Computed values

Crystal & Space group & Theory & Theoretical electronic band gap [eV] & experiment \\
\hline
Rb$_2$CaMgBr$_6$ & Fm-3m & HSE06 & 5.3 & - \\
Ca$_2$Co$_5$B$_4$ & Fmmm & r2SCAN & 0.0 & - \\
LiMgPaS$_4$ & Imma & HSE06 & 2.9 & - \\
cubic Na3Sb & Fm-3m & HSE06 & 1.1 & Na3Sb (hexagonal, P63/mmc): band gap 1.1 eV (n-type photocathode) \\
Cs$_3$Rb$_2$Cl$_3$F$_2$ & I4/mmm & HSE06 & 5.9 & - \\
C17H18O2 & P21 & HSE06 & 4.4 & - \\
Nb$_3$SiB & Cmcm & r2SCAN & 0.0 & - \\
Ti$_3$CrB$_4$ & Pm & r2SCAN & 0.0 & - \\